Computed values

When Hf3V2C3N2 in I4/mmm is calculated with DFT-HSE06, the average DOS within approximately ±0.2 eV of the Fermi level is 0.343 states/eV per atom.

We ran r²SCAN+SOC on GaTi₂N MAX phase (-0.8% strain applied along the [11̄00] axis) and found that its average DOS within approximately ±0.2 eV of the Fermi level is 0.396 states/eV per atom.

We ran DFT (LDA) on TaCoIr in P63/mmc and found that its average DOS within approximately ±0.2 eV of the Fermi level is 0.731 states/eV per atom.

When trigonal intermetallic Ba₂Li₆In in P3̄m1 (-1.5% strain applied along the [0001] axis) is calculated with DFT (LDA) (remark: doubtful: the k-mesh, or the interpolation on it, may be too coarse), the average DOS within approximately ±0.2 eV of the Fermi level is 0.677 states/eV per atom, the E_strained − E_unstrained is 0.284 meV per atom and the σ (uniaxial, tension positive) is -0.169 GPa.